Computed values

tetragonal Si3Ta5, under biaxial strain of -1% in the (001) plane; LDA; density of states within about 0.4 eV of the Fermi level 0.357 states/eV per atom; energy relative to the unstrained cell 4.410 meV/atom; mean in-plane stress, positive in tension -4.613 GPa
Ir3La in R-3m, at p = 12 GPa; LDA; density of states within about 0.4 eV of the Fermi level 0.863 states/eV per atom